Simulation summary

crystal & space group & case & method & remark & result \\
\hline
monoclinic CaH$_2$PbO$_2$Br$_2$ & #8 & fluorine incorporated on the oxygen sublattice (3-fold site), 1 in every 8 substituted & r2SCAN meta-GGA & - & lattice constant a 12.05 angstrom; unit cell dimension b 3.937 angstrom; length of lattice vector c 7.282 angstrom; mean separation between the doped site and its nearest neighbour (NN) 1.000 angstrom; ΔV/V (per-atom volumes) 2.874 % \\
monoclinic Na$_2$MnZrSe$_4$ & #10 & neutral zirconium on the manganese site, 32-atom supercell, elemental reference states & DFT (PBEsol) & not the ground state & E$_{form}$ -2.53 eV \\
tetragonal CaLa$_{13}$Zr$_2$ & #123 & far configuration & r2SCAN meta-GGA & - & density of states N(E) averaged over approximately E$_F$ ± 0.4 eV 1.468 states/eV per atom \\
trigonal InAl$_2$As$_2$Sb & #156 & neutral antimony vacancy (next to 1 Al and 3 In), cell size N$_{atoms}$ = 48 & DFT (PBEsol) & doubtful: the moment doesn't fit the electron count, so bands are partly filled on this k-mesh & calculated gap between the highest occupied and lowest unoccupied levels 0.000 eV \\
famatinite Cu$_3$SbS$_4$ & #121 & sodium incorporated on the copper sublattice (site 1 of 2), 1 in every 12 substituted & r2SCAN meta-GGA & - & ΔE$_{sub}$ -1.09 eV \\
trigonal Ta$_5$NbC$_6$ & #164 & neutral carbon vacancy (site 2 of 3), cell size N$_{atoms}$ = 48 & HSEsol & - & density of states N(E) averaged over approximately E$_F$ ± 0.4 eV 0.279 states/eV per atom \\
trigonal In$_8$N$_5$As$_3$ & #156 & zinc incorporated on the indium sublattice (site 2 of 8), 1 in every 24 substituted & HSE06 hybrid DFT & - & density of states N(E) averaged over approximately E$_F$ ± 0.4 eV 0.072 states/eV per atom \\
trigonal CV$_2$ & #164 & chlorine incorporated on the carbon sublattice, 1 in every 9 substituted & SCAN+rVV10 & - & density of states N(E) averaged over approximately E$_F$ ± 0.4 eV 0.589 states/eV per atom \\